DFT results

trigonal Si16Sb2As36Te9 (space group #147), spin polarization neglected by r2SCAN+rVV10 => ΔEf -0.03 eV per atom
trigonal KCu3CdC6N6 (space group #149) by DFT (r2SCAN) => V/N 18.7 Å³ per atom